Calculated properties

ISmTe in Pmmn, no. 59 by HSE (remark: 4f levels left out) -> calculated direct band gap 2.09 eV, bandgap calculated with spin–orbit coupling (SOC) 1.78 eV, calculated minimum vertical band gap in the presence of SOC 1.82 eV
CaCuO8P2Sr in P-1, no. 2 by r²SCAN shifted to the HSE06 gap -> refractive index at 589 nm for light polarized at 40° to b 1.65, 589 nm refractive index along an indicatrix axis inclined at 45° to a 1.71, 589 nm refractive index for polarization 13° off the c-axis 1.73